compound  case  method  shortest Si–Ru bond length between adsorbate and surface [Å]  shortest bond from adsorbate Si to surface Si [Å]  shortest H–Ru bond length between adsorbate and surface [Å]  r_max(Si–H), adsorbate-internal bonds [Å]  internal Si-I bond length of the adsorbate [Å]
Ru/Si-terminated CsCl-type RuSi(110) precovered with 5.1 I per nm², with SiH₂I adsorbed  supercell area of 0.97 nm²  rev-vdW-DF2  2.43  2.81  1.72  1.70  2.48